Compound, System, Functional, d(Pt–Br) [angstrom], r(Pt-C) (center to ligand) [angstrom], Angle Br-Pt-C [deg], Angle between two Pt–C bonds [deg]
gaseous PtBr(CO)2⁻, "singlet, anion of: bromodicarbonylplatinum", ωB97X-D3(BJ), 2.574, 1.877, 115, 129